According to HISS, Eu₂Cu₂SiGe (P6̄m2) (in the unit cell of Ca₂Cu₂SiGe) (remark: doubtful: it relaxed to a cell whose proportions differ from the given one's by over 8%) has a DOS within ~0.2 eV of EF of 0.472 states/eV per atom, an electron spin polarization in an energy window around EF of 12.23 % and a highest spin magnetic moment among all atomic sites of 6.920 Bohr magnetons.